First-principles data

r2SCAN+D4 run on tetragonal AlTa52Se27 [I4, no. 79] finished: exfoliation energy = 6.6 meV Å⁻², exfoliation energy excluding the vdW contribution = 2 meV Å⁻²
r2SCAN meta-GGA run on tetragonal La4Cu4O4SeS3 [P4mm, no. 99] finished: E_form = -2.3 eV/atom